DFT results

BaSrBiZnO6 (F-43m) was studied in r2SCAN, from the Fermi surface, where its mean plasma frequency equals 2.56 eV.

monoclinic Au3CuTi (Cm) was studied in r2SCAN, from the Fermi surface, where its mean plasma frequency equals 2.73 eV.

Within r2SCAN, from the Fermi surface, tetragonal Ir3Sm5 (P4/ncc) is found to have a mean plasma frequency of 1.58 eV.

Within r2SCAN, from the Fermi surface, orthorhombic InNi2PaPr (Cmmm) is found to have a mean plasma frequency of 3.11 eV.

orthorhombic Ge2Pt (Pnnm) was studied in r2SCAN, from the Fermi surface, where its mean plasma frequency equals 4.30 eV.

monoclinic OsSi2 (C2/m) was studied in PBEsol, from the Fermi surface, where its mean plasma frequency equals 1.57 eV.

rhombohedral Sc3SeTe2 (R-3m) was studied in r2SCAN, from the Fermi surface, where its mean plasma frequency equals 2.85 eV.

tetragonal F8N3O5Ti8 (P4/mmm) was studied in r2SCAN, from the Fermi surface, where its mean plasma frequency equals 3.38 eV.

Within r2SCAN, from the Fermi surface, cubic Au2LiSn (Fm-3m) is found to have a mean plasma frequency of 7.01 eV.

tetragonal B4Os4Tb (P4_2/n) was studied in r2SCAN+rVV10, from the Fermi surface, where its mean plasma frequency equals 2.04 eV.

monoclinic Po2Te (C2/m) was studied in r2SCAN, from the Fermi surface, where its mean plasma frequency equals 0.79 eV.

orthorhombic HfW3 (Immm) was studied in r2SCAN, from the Fermi surface, where its mean plasma frequency equals 5.71 eV.

Within r2SCAN+rVV10, from the Fermi surface, cubic Ba2O6SbSn (Fm-3m) is found to have a mean plasma frequency of 3.66 eV.

Cu3Zn2Ga (P4/mmm) was studied in r2SCAN, from the Fermi surface, where its mean plasma frequency equals 8.57 eV.

hexagonal Ni3Ti (P6_3/mmc) was studied in r2SCAN, from the Fermi surface, where its mean plasma frequency equals 2.25 eV.

Cu3Zn5Al3 (R3m) was studied in r2SCAN, from the Fermi surface, where its mean plasma frequency equals 5.68 eV.